First-principles data

When gaseous W(O)Et4 (name: tetraethyloxotungsten) is calculated with ωB97X-D3(BJ), the R_W–O is 1.690 angstrom, the center-to-ligand d_min(W–C) is 2.121 angstrom, the maximum centre-to-ligand W–C distance is 2.199 angstrom, the smallest angle between two W–C bonds at the same W atom is 75 deg, the largest angle subtended at W by two C atoms is 146 deg and the smallest C–W–O bond angle is 92 deg.